Calculated properties

PBEsol predicts that a (100)-oriented surface of tetragonal N4 O3 Si3 Y2 [P-421m] (film 11.4 angstroms in thickness) has an ionisation energy of 4.63 eV.

HSE06 predicts that tantalum on the tungsten site (Ta_{W}) in 2H-WSe2 (25% Ta doping, +0.8% biaxial strain in the (0001) plane) (remark: doubtful: the moment doesn't fit the electron count, so bands are partly filled on this k-mesh) has a theoretical electronic gap between occupied and empty levels of 0.000 eV, a total magnetic moment per cell of 0.516 μ_B and a maximum atom-resolved spin moment of 0.332 μ_B.

PBEsol predicts that monoclinic Li4 N4 Nb1 Sc1 [P2/m] has an average distance between Li and its 7 nearest neighbours of 2.148 Å.

optB86b-vdW gives a neutral Se vacancy (site 4 of 4) in MnSb2Se4 [P-1] (28-atom cell) (remark: not the ground state) a density of states within about 0.4 eV of the Fermi energy of 0.208 states/eV per atom, a total magnetic moment per cell of 19.72 μ_B and a maximum atom-resolved spin moment of 4.208 μ_B.

PBEsol predicts that a (110)-oriented surface of orthorhombic Mo1 Si4 Ti1 [F222] (film 6.1 angstroms in thickness) has a workfunction of 4.32 eV.

LDA gives neutral hydrogen in an interstitial position (H_{i}) in trigonal Hf6 O1 [P-31c] (in the hafnium-rich limit, using a cell of 42 atoms) (remark: doubtful: it includes the strain energy of another functional's geometry) an energy of formation of -0.61 eV.

PBEsol gives the (110) surface of PtInGa [F-43m] (8.7 Å film) a surface energy of 0.99 J m-2.

RPBE gives a (110)-oriented surface of orthorhombic Al1 Hf3 N1 [Cmcm] (film 9.5 angstroms in thickness) a density of states within about 0.2 eV of the Fermi energy of 0.801 states/eV per atom.

PBE0@PBE predicts that the (0001) surface of α-Ga2O3 [R-3c] (4.5 Å film) has a CBM depth below vacuum of 2.96 eV. In experiments on Ga2O3 (C2/m), the electron affinity is 4 eV.

PW91 gives α-quartz GeO2 (remark: doubtful: it includes the strain energy of another functional's geometry) a formation energy from the elements of -1.59 eV per atom. Experimentally, it has a formation enthalpy of -132.6 kcal/mol (hexagonal).

PBE gives a (11-20)-oriented surface of N-phase NaNbO3 (film 10.8 angstroms in thickness) a CBM depth below vacuum of 3.98 eV.

PBEsol predicts that a (110)-oriented surface of zinc-blende SiGe [F-43m] (9.8 Å slab, dangling bonds saturated with H) has a CBM depth below vacuum of 3.49 eV.

r2SCAN gives a (010)-oriented surface of monoclinic Al1 N2 Sc1 [Cm] (film 10.1 angstroms in thickness) a surface energy of 1.80 J m-2.

PET-MAD-S 1.6+D3(BJ) (machine-learned potential) predicts that YSc2Al3N6 [P2/m] has a shear modulus (VRH average) of 144.8 GPa, a VRH-averaged elastic modulus E of 343.2 GPa, a Γ-point frequency of the computational cell's topmost phonon branch of 769.2 cm-1, a polycrystalline Poisson's ratio ν (Hill average) of 0.185, a longitudinal wave velocity of the polycrystalline aggregate of 9.215 km s⁻¹ and a polycrystalline shear wave velocity of 5.729 km s⁻¹.

vdW-DF2 gives a (0001)-oriented surface of rhombohedral O3 Sc2 [R-3c] (film 9.4 angstroms in thickness) an ionisation energy of 8.31 eV.

LDA predicts that a neutral vacancy on the tungsten sublattice (V_{W}) in hexagonal Al1 N1 W2 [P63/mmc] (32-atom supercell) has a density of states within about 0.4 eV of the Fermi energy of 0.562 states/eV per atom.

LDA gives a (010)-oriented surface of monoclinic Ge1 N4 Si2 [P21/m] (film 7.4 angstroms in thickness) (remark: doubtful: it includes the strain energy of another functional's geometry) a surface energy of 2.83 J m-2.

r2SCAN predicts that a (001)-oriented surface of tetragonal C3 Hf2 Ti1 [I4/mmm] (film 13.5 angstroms in thickness) has a surface energy of 1.71 J m-2.

HSE06 gives an ultrathin sheet of 2H-SnS2 [P-3m1] (3L) a CBM depth below vacuum of 4.94 eV. As measured, SnS2 (P-3m1) has an electron affinity of 4.16 eV (single crystal, 300 K, slight surface contamination, possible band bending, XPS and IPES).

MACE-MPA-0 (machine-learned potential) predicts that KLaZrTiO6 [I-4] has a formation energy from the elements of -3.21 eV per atom.

rigid-ion Morse (force field) gives orthorhombic Mg1 O2 Zn1 [Cmmm] a ZnO–MgO mixing energy (P42/mnm endmembers as reference) of -0.425 meV/atom.

PBEsol predicts that a (100)-oriented surface of Mn2AlB2 MAB phase (film 7.2 angstroms in thickness) has a net magnetization of 0.57 μ_B/atom.

PET-OMAD-S+D3(BJ) (machine-learned potential) predicts that an ultrathin sheet of monoclinic Ga3 Se1 Te2 [C2/m] (2L) has a cleavage energy of 0.49 J m-2.

LAK predicts that a (010)-oriented surface of monoclinic Be1 Cd4 Se2 Te3 [Cm] (film 8.6 angstroms in thickness) has an ionisation energy of 5.77 eV.